Calculations on the reaction Zr-O-H* + Ti(OMe)4 → Zr-O-Ti(OMe)3* + MeOH (next cycle's ligand exchange; following O-H* + ZrCl4 → O-ZrCl3* + HCl and then O-ZrCl3* + H2O → O-ZrCl2(OH)* + HCl and then O-ZrCl2(OH)* + H2O → O-ZrCl(OH)2* + HCl and then O-ZrCl(OH)2* + H2O → O-Zr(OH)3* + HCl; the grafted Zr is bonded to one O and one OH of the surface) on (101) surface of α-cristobalite SiO2 with 4.9 Q³ silanols per nm² (A_cell = 1.63 nm²) with r2SCAN+rVV10 yield an E_HOMO − E_vac of the slab after the reaction step with any gaseous product removed of -6.94 eV, a lowest unoccupied eigenvalue of the final-state slab (E_vac = 0, any gas-phase product removed) of -2.31 eV and a change in outward dipole moment per cell from the pre-reaction to the post-reaction surface (any gaseous product removed) of 0.46 e Å.